Computed values

When tricarbonyl(trimethylenemethane)ruthenium adsorbed on a full inhibitor layer of ethanol (bound by EtOH + OH* → C2H5O* + H2O; 5.6 per nm²), less one molecule per cell, on native copper oxide modeled as Cu2O(100) with 5.6 bridging OH nm⁻² (lateral cell area 1.43 nm², under 10 Pa of gas) is calculated with transition-state theory on optB88-vdW//r2SCAN+rVV10 (remark: not checked against measurements; with estimated vibrations), the log10 of the equilibrium fractional coverage by the intact molecule, ignoring reactions (250 °C) is -6.9.
When tetrakis(dimethylamido)hafnium adsorbed on a full inhibitor layer of acetic acid (bound by AcOH + OH* → C2H3O2* + H2O; 3.4 per nm²), less one molecule per cell, on native oxide of tungsten, modeled as amorphous WO3 with 4.1 OH per nm² (lateral cell area 1.46 nm², under 10 Pa of gas) is calculated with transition-state theory on HSE06-D3(BJ)//r2SCAN+rVV10 (remark: not checked against measurements; one patch of a glass that a learned potential made; with estimated vibrations), the log10 of the equilibrium fractional coverage by the intact molecule, ignoring reactions (250 °C) is -5.3.